* hydroxylated monoclinic ZrO2 (-111) surface with a bridging OH density of 4.5 nm⁻², reaction [C2H5O]* + MoCl5 → Cl* + [C2H5O]MoCl4 at a full inhibitor layer of ethanol (bound by EtOH + OH* → C2H5O* + H2O; 4.5 per nm²), 1.33 nm² cell: rev-vdW-DF2//r2SCAN+rVV10 (remark: not checked against measurements; in the adsorbed product the ligand only bridges to the surface) reaction energy (from the separated reactants to the adsorbed products) -1.75 eV
* amorphous WO3 with 4.1 × 10¹⁴ OH/cm² (model of W native oxide), reaction C6H11* + H2 → C6H12 + H* at a full inhibitor layer of 3-hexyne (bound by hexyne + H* → C6H11*; 2.7 per nm²), 1.46 nm² cell: r2SCAN+rVV10 (remark: this method missed its lab check on layers' densities and losses; one patch of a glass that a learned potential made) reaction energy (from the separated reactants to the adsorbed products) -0.40 eV, reaction energy (from the separated reactants to the separated products) -0.28 eV, desorption energy of the gaseous product 0.11 eV
* bare W(110), reaction C4H11O3Si* + H2O → Si(nBu)(OH)3 + OH* at a full inhibitor layer of butyltrihydroxysilane (bound by Si(nBu)(OH)3 → SiC4H11O3* + ½ H2; 5.4 per nm²), 1.48 nm² cell: rev-vdW-DF2//r2SCAN+rVV10 (remark: r2SCAN+rVV10 missed its lab check on layers' densities and losses; other bonds change too) reaction energy (from the separated reactants to the separated products) 1.95 eV
* amorphous HfO2 surface with an OH density of 6.7 nm⁻², reaction Hf(NO3)4 → Hf(NO3)3* + NO3* at a full inhibitor layer of acetic acid (bound by AcOH + OH* → C2H3O2* + H2O; 6.7 per nm²), 1.19 nm² cell: HSE06-D3(BJ)//r2SCAN+rVV10 (remark: not checked against measurements; a surface atom is drawn up, over an unknown barrier; one patch of a glass that a learned potential made) reaction energy (from the separated reactants to the adsorbed products) 0.76 eV
* Al2O3 (amorphous, 7.2 surface F per nm²), reaction [C6H6N]H* + Ru(EtCp)2 → [C6H6N]Ru(EtCp)* + EtCpH (Ru(EtCp)2 = bis(ethylcyclopentadienyl)ruthenium) at a full inhibitor layer of aniline (bound by aniline → aniline*; 0.9 per nm²), 1.11 nm² cell: HSE06-D3(BJ)//r2SCAN+rVV10 (remark: not checked against measurements; one patch of a glass that a learned potential made; the slab has a lower form) reaction energy (from the separated reactants to the adsorbed products) 0.76 eV
* Mo(110), with half a layer of O in threefold hollows (2×1), reaction [C2H6N]* + Ru(EtCp)2 → EtCp* + [C2H6N]Ru(EtCp) (Ru(EtCp)2 = bis(ethylcyclopentadienyl)ruthenium) at a full inhibitor layer of (dimethylamino)trimethylsilane (bound by SiMe3(NMe2) → SiC3H9* + C2H6N*; 1.1 per nm²), 1.82 nm² cell: rev-vdW-DF2//r2SCAN+rVV10 (remark: not checked against measurements; a structure isn't fully relaxed) reaction energy (from the separated reactants to the separated products) 3.05 eV
* Si(100)-(2×1), with one H on each dimer atom, carrying the product of Si-H* + Ru(cymene)(chd) → Si-Ru(cymene)(chd·H)*, reaction Ru(cymene)(chd·H)* + H2 → Ru(chd·H)(H2)* + cymene (with further changes of bonds), 1.18 nm² cell: optB88-vdW//r2SCAN+rVV10 (remark: not checked against measurements; other bonds change too; the gaseous product is hardly bound there; the precursor's own reaction is doubtful) reaction energy (from the separated reactants to the adsorbed products) 0.21 eV
* methylated amorphous SiO2 with 2.8 Si-CH3/nm² and 1.4 OH/nm² (model of SiOCH), reaction O-H* + Ni(dmap)2 → O-Ni(dmap)* + Hdmap (Ni(dmap)2 = bis(1-dimethylamino-2-propoxo)nickel), 1.45 nm² cell: ωB97M-V//r2SCAN+rVV10 (remark: not checked against measurements; one patch of a glass that a learned potential made; the slab may have a lower form) reaction energy (from the separated reactants to the adsorbed products) -1.47 eV, reaction energy (from the separated reactants to the separated products) 0.02 eV, desorption energy of the gaseous product 1.49 eV
* wurtzite CoO(0001) with 5.7 bridging OH per nm² (a model of native cobalt oxide), reaction HfCl4 → HfCl4* (between the inhibitors) at a full inhibitor layer of butylphosphonic acid (bound by BuPO3H2 → PC4H10O3* + H*; 2.8 per nm²), 1.40 nm² cell: rev-vdW-DF2//r2SCAN+rVV10 (remark: not checked against measurements; this method nearly closes the oxide's gap) reaction energy (from the separated reactants to the adsorbed products) -1.73 eV
* bare Ru(10-10) surface, reaction C5H14NSi* → CH2* + C4H12NSi* at a full inhibitor layer of (dimethylamino)trimethylsilane (bound by SiMe3(NMe2) → SiC5H14N* + ½ H2; 2.2 per nm²), 0.92 nm² cell: r2SCAN+rVV10 (remark: this method missed its lab check on layers' densities and losses; r2SCAN+rVV10's magnetism here may be an artefact; the products may lie far above their lowest places) reaction energy (to the adsorbed products) -0.29 eV
* amorphous Ta2O5 surface with an OH density of 4.7 nm⁻², reaction O-H* + Ru(cymene)(chd) → O-Ru(cymene)(chd·H)* (Ru(cymene)(chd) = (1,3-cyclohexadiene)(p-cymene)ruthenium), 1.27 nm² cell: HSE06-D3(BJ)//r2SCAN+rVV10 (remark: not checked against measurements; one patch of a glass that a learned potential made; other bonds change too; the slab has a lower form) reaction energy (from the separated reactants to the adsorbed products) -1.24 eV
* bare TiN(100), reaction SiC3H9* + Cl* → SiC2H6Cl* + CH3* at a full inhibitor layer of chlorotrimethylsilane (bound by SiMe3Cl → SiC3H9* + Cl*; 2.2 per nm²), 1.78 nm² cell: optB88-vdW//r2SCAN+rVV10 (remark: r2SCAN+rVV10 missed its lab check on layers' densities and losses; the products may lie far above their lowest places) reaction energy (to the adsorbed products) 0.51 eV
* bare Co(0001) surface, reaction C2H5O* + H2O → EtOH + OH* at a full inhibitor layer of ethanol (bound by EtOH → C2H5O* + ½ H2; 5.4 per nm²), 1.47 nm² cell: RPBE//r2SCAN+rVV10 (remark: r2SCAN+rVV10 missed its lab check on layers' densities and losses) reaction energy (from the separated reactants to the adsorbed products) 0.71 eV, reaction energy (from the separated reactants to the separated products) 0.00 eV, desorption energy of the gaseous product -0.71 eV
* hexagonal La2O3(0001) surface with a hydroxyl density of 10.0 OH/nm², reaction HfCp(NMe2)3 → Hf(C5H5)(NMe2)2* + NMe2* (HfCp(NMe2)3 = (cyclopentadienyl)tris(dimethylamido)hafnium), 1.20 nm² cell: r2SCAN+rVV10 (remark: not checked against measurements; the slab has a lower form; the surface has many forms, and lower ones may exist) reaction energy (from the separated reactants to the adsorbed products) -2.06 eV
* bare CoSi2(111) with the surface stacking sequence Si/Co/Si, reaction [C6H5N]H* + HfCl4 → [C6H5N]HfCl3* + HCl at a full inhibitor layer of aniline (bound by aniline → C6H6N* + H*; 3.6 per nm²), 1.10 nm² cell: optB88-vdW//r2SCAN+rVV10 (remark: not checked against measurements; other bonds change too) reaction energy (from the separated reactants to the separated products) 0.55 eV
* native copper oxide modeled as Cu2O(100) with 5.6 bridging OH nm⁻², reaction O-[C6H11]* + Ru(EtCp)2 → O-Ru(EtCp)* + [C6H11]EtCp (Ru(EtCp)2 = bis(ethylcyclopentadienyl)ruthenium) at a full inhibitor layer of 3-hexyne (bound by hexyne + H* → C6H11*; 2.8 per nm²), less one molecule per cell,, 1.43 nm² cell: optB88-vdW//r2SCAN+rVV10 (remark: not checked against measurements) reaction energy (from the separated reactants to the adsorbed products) 1.09 eV, reaction energy (from the separated reactants to the separated products) 1.54 eV
* amorphous Si2N2O (1.7 NH2/nm², 3.4 OH/nm², 3.4 NH/nm²), reaction O-[C3H9Si]* + Hf(NMe2)4 → O-Hf(NMe2)3* + [C3H9Si]NMe2 (Hf(NMe2)4 = tetrakis(dimethylamido)hafnium) at a full inhibitor layer of (dimethylamino)trimethylsilane (bound by SiMe3(NMe2) + H* → SiC3H9* + C2H7N; 2.5 per nm²), 1.18 nm² cell: HSE06-D3(BJ)//r2SCAN+rVV10 (remark: not checked against measurements; its edge-sharing tetrahedra may be unusually reactive; one patch of a glass that a learned potential made; the slab has a lower form) reaction energy (from the separated reactants to the adsorbed products) 1.49 eV, reaction energy (from the separated reactants to the separated products) -0.29 eV
* bare cubic TaN(100), distorted, reaction Mo(C6H6)2 → Mo(C6H6)* + C6H6*, 1.54 nm² cell: rev-vdW-DF2//r2SCAN+rVV10 (remark: not checked against measurements; a structure isn't fully relaxed; its electronic state is in doubt; the ideal slab's distortion is peculiar to this cell) reaction energy (from the separated reactants to the adsorbed products) -3.59 eV
* bare Cu(111) surface, reaction Cu(dmap)2 → Cu(dmap)* + dmap* (Cu(dmap)2 = bis(1-dimethylamino-2-propoxo)copper), 1.48 nm² cell: rev-vdW-DF2//r2SCAN+rVV10 (remark: not checked against measurements) reaction energy (from the separated reactants to the adsorbed products, with the surface annealed) -2.56 eV
* AlN(0001), with NH2 on three in four of the top Al atoms and NH3 on the rest, carrying the product of RuCpEt(CO)2 → Ru(C5H5)Et(CO)* + CO, reaction Ru(C5H5)Et(CO)* + H2 → RuHEt(CO)* + CpH, 1.00 nm² cell: r2SCAN+rVV10 (remark: not checked against measurements; other bonds change too; the polar slab has an unscreened field; the precursor's own reaction is doubtful) reaction energy (from the separated reactants to the adsorbed products) 0.33 eV, desorption energy of the gaseous product 0.88 eV
* pristine TiC(100), reaction [C4H9S]* + Ru(EtCp)2 → EtCp* + [C4H9S]Ru(EtCp) (Ru(EtCp)2 = bis(ethylcyclopentadienyl)ruthenium) at a full inhibitor layer of butanethiol (bound by BuSH → C4H9S* + H*; 2.5 per nm²), less one molecule per cell,, 1.21 nm² cell: rev-vdW-DF2//r2SCAN+rVV10 (remark: not checked against measurements) reaction energy (from the separated reactants to the separated products) 2.10 eV
* a-MoO3 with 4.1 OH/nm² (Mo native oxide model), reaction O-H* + Mo(MeCp)(CO)2(NO) → O-Mo(CO)2(NO)* + MeCpH (Mo(MeCp)(CO)2(NO) = dicarbonyl(methylcyclopentadienyl)(nitrosyl)molybdenum), 1.46 nm² cell: r2SCAN+rVV10 (remark: not checked against measurements; one patch of a glass that a learned potential made) reaction energy (from the separated reactants to the adsorbed products) -0.98 eV
* β-Si3N4(0001) with surface group densities of 6.0 nm⁻² (OH) and 6.0 nm⁻² (NH), reaction N-H* + Mo(PhEt)2 → N-Mo(PhEt)(PhEt·H)* (Mo(PhEt)2 = bis(ethylbenzene)molybdenum), 1.50 nm² cell: rev-vdW-DF2//r2SCAN+rVV10 (remark: not checked against measurements; a structure isn't fully relaxed; the path runs on past a lower product; the slab has a lower form) reaction energy (from the separated reactants to the adsorbed products) 3.86 eV
* Si0.5Ge0.5(100) with Si-OH and Ge-H on every dimer, zigzagging between the two sides of the row, reaction Ge-H* + Hf(NMe2)4 → Ge-Hf(NMe2)3* + HNMe2 (Hf(NMe2)4 = tetrakis(dimethylamido)hafnium), 1.22 nm² cell: optB88-vdW//r2SCAN+rVV10 (remark: not checked against measurements; one random arrangement of the alloy) reaction energy (from the separated reactants to the adsorbed products) -1.52 eV, reaction energy (from the separated reactants to the separated products) -0.56 eV, reaction energy (from the separated reactants to the separated products, with the surface annealed) -0.69 eV, desorption energy of the gaseous product 0.96 eV
* clean NiSi(010) facet (space group No. 62 in the Pnma setting, shortest lattice vector b), reaction RuCp2 → Ru(C5H5)* + C5H5* (RuCp2 = bis(cyclopentadienyl)ruthenium), 1.13 nm² cell: RPBE//r2SCAN+rVV10 (remark: not checked against measurements; the path was followed in a higher electronic state; the slab has a lower form) reaction energy (from the separated reactants to the adsorbed products, with the surface annealed) -0.70 eV
* pristine C54-TiSi2(001), reaction Ru(acac)3 → C15H20O6Ru* + H* (by C-H scission; Ru(acac)3 = tris(acetylacetonato)ruthenium), 1.57 nm² cell: rev-vdW-DF2//r2SCAN+rVV10 (remark: not checked against measurements; other bonds change too; the slab has a lower form) reaction energy (from the separated reactants to the adsorbed products) -5.44 eV
* disordered RuO2 on Ru(0001) with an OH density of 3.8 nm⁻² (ruthenium native-oxide model), reaction [C5H5N]* + Ru(tmm)(CO)3 → [C5H5N]Ru(tmm)(CO)2* + CO (Ru(tmm)(CO)3 = tricarbonyl(trimethylenemethane)ruthenium) at a full inhibitor layer of pyridine (bound by pyridine → pyridine*; 1.9 per nm²), less one molecule per cell,, 1.57 nm² cell: optB88-vdW//r2SCAN+rVV10 (remark: not checked against measurements; a product has no bond to the surface, and might desorb; its electronic state is in doubt; one patch of a glass that a learned potential made; other bonds change too) reaction energy (from the separated reactants to the adsorbed products) 0.03 eV, reaction energy (from the separated reactants to the separated products) 1.03 eV
* bare Ir(111), reaction Ru(EtCp)2 → C14H17Ru* + H* (by C-H scission; Ru(EtCp)2 = bis(ethylcyclopentadienyl)ruthenium), 1.02 nm² cell: optB88-vdW//r2SCAN+rVV10 (remark: not checked against measurements) reaction energy (from the separated reactants to the adsorbed products, with the surface annealed) -2.22 eV
* amorphous InGaZnO4 surface with an OH density of 6.9 nm⁻², reaction O-H* + Ru(dmbd)(CO)3 → O-Ru(CO)3(dmbd·H)* (Ru(dmbd)(CO)3 = tricarbonyl(2,3-dimethylbutadiene)ruthenium), 1.16 nm² cell: r2SCAN+rVV10 (remark: not checked against measurements; one patch of a glass that a learned potential made; the slab has a lower form) reaction energy (from the separated reactants to the adsorbed products) 0.20 eV